We ran HSE06 on r2SCAN geometries on a Zn atom (bonded to 4 O; 3.94 Å from the defect) at an O vacancy (charge 0; the missing O was bonded to 2 In, 1 Ga and 1 Zn; nearest metals In at 2.1 Å, Zn at 2.2 Å, In at 2.3 Å, Ga at 2.4 Å and Zn at 3.3 Å) in amorphous-phase InGaZnO4 (remark: such values missed their lab check; a learned potential made the glass) and found that its quadrupole coupling C_Q of ⁶⁷Zn is 31.9 MHz. We ran rev-vdW-DF2//r2SCAN+rVV10 on SiMe3(NHSiMe3) adsorbed on α-cristobalite SiO2(101) with 2.4 OSiMe3 and 2.4 OH per nm² (0.61 intact molecules per nm²) (remark: not checked against measurements; one of several forms of this termination) and found that its adsorption energy (negative if bound) is -0.47 eV. We ran r2SCAN+rVV10 on the reaction O-H* + O-HfCl3* → (O)2HfCl2* + HCl (later ligand exchange; following O-H* + HfCl4 → O-HfCl3* + HCl; the grafted Hf is bonded to two O and one OH of the surface) on monoclinic HfO2(-111) with hydroxyl coverages of 2.3 OH/nm² (terminal) and 2.3 OH/nm² (bridging) (in-plane supercell area 1.31 nm²) (remark: not checked against measurements) and found that its reaction energy (to the separated products) is 2.13 eV, its reaction energy (to the adsorbed products, before desorption) is 1.53 eV and its desorption energy of the gaseous product is 0.60 eV. We ran RPBE ΔSCF on r2SCAN+rVV10 geometries on a C atom (bonded to H, N and 2 C; one of 2 alike) of intact adsorbed SiH3(NiPr2) on (2×2)-O/Ru(0001) (0.25 ML, hcp hollow) (0.99 nm⁻² coverage) (remark: not checked against measurements; at best metastable, as a reacted form is lower; the hole is probably overscreened in this small cell) and found that its core-level C 1s binding-energy shift (relative to C bonded to H, N and 2 C in gaseous SiH3(NiPr2), after adding the adsorbate-free surface's work function) is -0.53 eV.